Computed values

HSE run on hafnium titanate (HfTiO4) (space group I4_1/a), (101)-oriented surface, O termination above Hf, from the bulk band edges finished: IP = 7.03 eV
r2SCAN with HSE06 band edges run on Rh2O3(II)-type alumina, Mn_{Al} defect (remark: further charges may be stable) finished: zero-phonon line (ZPL) for hole capture at q = -1 = 4.13 eV, Franck–Condon relaxation energy on hole trapping by the -1 charge state = 1.42 eV, average phonon energy for hole capture in charge state -1 = 71 meV, lower limit of the Huang-Rhys parameter for hole capture at q = -1 = 20.1, classical nonradiative hole-trapping barrier (defect charge -1 before capture) = 1.29 eV, free-to-bound emission peak (radiative hole capture, initial q = -1) = 2.71 eV
HSE run on MgNb2O6 (space group Pbcn), Nb on Mg's site (remark: further charges may be stable) finished: zero-phonon line (ZPL) for hole capture at q = +2 = 3.43 eV, Franck–Condon relaxation energy on hole trapping by the +2 charge state = 0.84 eV, average phonon energy for hole capture in charge state +2 = 92 meV, lower limit of the Huang-Rhys parameter for hole capture at q = +2 = 9.1, classical nonradiative hole-trapping barrier (defect charge +2 before capture) = 2.00 eV, free-to-bound emission peak (radiative hole capture, initial q = +2) = 2.59 eV
r2SCAN with HSE06 band edges run on Al3 C3 Sc1 (space group P6_3/mmc), Mg_{Al} defect, Wyckoff position 4f (1/3, 2/3, 0.63), most favorable growth conditions for the defect finished: formation energy (EF = Eg/2) = 0.67 eV
r²SCAN run on alpha-quartz silica (space group P3_221), Hf_{Si}-Ga_{Si} (remark: Ga_Si–Hf_Si(0) has rearranged away from the named sites) finished: binding energy of the complex (Ga_{Si}^{0} + Hf_{Si}^{0} -> (Ga_{Si}-Hf_{Si})^{0}, isolated defects minus complex) = 0.07 eV
HSE run on Ge1 In1 La1 S4 (space group P2_1), Sb_{Ge} defect finished: (+/-) defect level above the top of the valence band = 0.82 eV, (+/-) defect level below the bottom of the conduction band = 1.35 eV
r2SCAN with HSE06 band edges run on Ca3 Na2 O16 Si6 (space group P-1), Si_{i} defect, growth conditions most conducive to defect formation finished: defect formation energy ΔHD,q (q = +4, EF = EV) = -10.55 eV, defect formation energy ΔHD,q (q = +3, EF = EV) = -6.95 eV, defect formation energy ΔHD,q (q = +2, EF = EV) = -4.98 eV, defect formation energy ΔHD,q (q = +1, EF = EV) = -0.40 eV, defect formation energy ΔHD,q (q = -1, EF = EV) = 8.43 eV, defect formation energy ΔHD,q (q = -2, EF = EV) = 13.73 eV
r²SCAN run on Ge1 Hf3 O8 (space group P-43m), V_{Ge}^{0} defect, Ge-rich limit finished: change in net magnetisation = 0.0 μB
r2SCAN with HSE06 band edges run on CdZnS2 (space group Pmc21), interstitial S finished: number of unpaired electrons per defect of charge +1 = 1, number of unpaired electrons per defect of charge 0 = 0.00
HSE run on Ag1 Co1 S2 (space group R-3m), (01-15)-oriented surface, a half-occupied layer of Ag termination above S, from the bulk band edges finished: IP = 5.56 eV
r2SCAN+rVV10 with HSE06 band edges run on In1 S3 Sb1 (space group Pnma), Sb_{In} defect (remark: further charges may be stable) finished: full width at half maximum of the emission band at room temperature for electron capture at charge +1 = 0.35 eV
r²SCAN run on La2 Ni4 Sb3 Sn1 (space group P-4m2), (112)-oriented surface, NiSb termination above La2Ni2SnSb finished: surface energy γ = 0.95 J/m²